We ran r2SCAN+rVV10 on orthorhombic ZnBaS2 in No. 62 and found that its centroid of the Ba-projected phonon DOS is 87 cm-1, its centroid of the Zn-projected phonon DOS is 146 cm-1 and its centroid of the S-projected phonon DOS is 214 cm-1.
When MgAs2Se4 in R-3m is calculated with r2SCAN+rVV10, the centroid of the Mg-projected phonon DOS is 216 cm-1, the centroid of the As-projected phonon DOS is 120 cm-1 and the centroid of the Se-projected phonon DOS is 127 cm-1.
When trigonal SnSb4Te7 in No. 164 is calculated with r2SCAN+rVV10, the centroid of the Sn-projected phonon DOS is 80 cm-1, the centroid of the Sb-projected phonon DOS is 85 cm-1 and the centroid of the Te-projected phonon DOS is 89 cm-1.
When antifluorite SnMg2 is calculated with DFT (r2SCAN), the centroid of the Mg-projected phonon DOS is 196 cm-1 and the centroid of the Sn-projected phonon DOS is 108 cm-1.